[rev-vdW-DF2//r²SCAN+rVV10] amorphous SiO2 with 4.1 OH per nm², reaction O-H* + O-Fe(C5H5)* → (O)2Fe* + CpH (later ligand exchange; following O-H* + FeCp2 → O-Fe(C5H5)* + CpH; the grafted Fe is bonded to one O and one OH of the surface), 1.45 nm² cell (remark: not checked against measurements; one patch of a glass that a learned potential made): reaction energy (to the separated products, at the best site found) = 1.61 eV
[ωB97X-D3(BJ)] gas-phase silylation MoHCp(CO)3 + SiH4 → MoH(SiH3)(CO)3 + CpH: activation entropy at 298 K and 1 bar (from separated reactants, singlet path) = -141.0 J/(mol K), zero-point contribution to the activation enthalpy (from separated reactants, singlet path) = -0.1 kJ/mol
[r²SCAN ΔSCF on r²SCAN+rVV10 geometries] clean (100)-oriented MgO surface, surface O atom (bonded to 5 Mg, and to Ga of the adsorbate; 0.2 Å above the adsorbate-free surface's top heavy atom) beside intact adsorbed GaEt3, coverage 0.71 per nm² (remark: its lab check passed, but had no case like this): core-level O 1s binding energy (from the vacuum level of the adsorbate-free surface, calibrated to one measured line) = 534.35 eV, core-level O 1s binding-energy shift (relative to the substrate's own line) = 0.48 eV, initial-state part of the O 1s shift (relative to the substrate's own line) = 0.91 eV, final-state (screening) part of the O 1s shift (relative to the substrate's own line) = -0.43 eV
[DFT (r2SCAN)] amorphous gallium-zinc oxide (1:2 Ga:Zn), Ga atom (bonded to 4 O; 3.45 Å from the defect) at interstitial H (charge +1; as a hydroxyl; nearest metals Ga at 2.5 Å, Zn at 2.5 Å, Zn at 2.8 Å, Ga at 3.0 Å and Zn at 3.3 Å) (remark: not checked against measurements; a learned potential made the glass; includes a lasting rearrangement of the glass; without the cell's charged background, about 0.2 eV higher per unit of positive charge; with the core hole its sign may differ): initial-state Ga 1s binding-energy shift (relative to its element's mean in the defect-free film) = 0.25 eV, initial-state Ga 1s binding-energy shift (relative to the same atom without the defect) = -0.03 eV
[PBEsol on HSE06 geometries] GaN, manganese-for-gallium substitution next to the gallium vacancy (MnGa–VGa), charge +1, spin 2, about C1 symmetry, nucleus: Ga with 4 N at 1.93 to 1.97 Å, 6.1 Å from the atom with the most spin (remark: a state with opposed spins is lower; the ground state is unsure): quadrupole coupling eQVzz/h of ⁶⁹Ga = 13.8 MHz, net spin on the atom (in its Voronoi cell) = -0.003 electrons
[DFT (PBEsol)] diffusion of the pair of substitutional B and a vacancy on Si sites along the (211) twin boundary in C11b WSi2 (remark: not checked against measurements): migration barrier (along [1-20]) = 1.89 eV, migration barrier (along [21-5]) = 1.89 eV, migration barrier in the easiest direction minus the bulk's = 1.20 eV
[r²SCAN+rVV10//rev-vdW-DF2] reaction Mo(C6H6)2* → Mo(cyclo[CCHCHCHCHCH])(C6H6)* + H* on Mo/N-terminated β-Mo2N(001) (remark: the same calculation in rev-vdW-DF2 missed its lab check; an adsorbed state has a lower form, perhaps behind a barrier): activation barrier from the adsorbed reactant = 0.28 eV
[LAK on r²SCAN geometries] amorphous indium gallium zinc oxide with an atomic ratio of In:Ga:Zn = 1:1:4, Zn atom (bonded to 4 O at 1.90 to 1.99 Å), defect-free, quenched sample 6 (remark: such values missed their lab check; a learned potential made the glass; the sign means little, as η is near 1): quadrupole coupling C_Q of ⁶⁷Zn = -13.9 MHz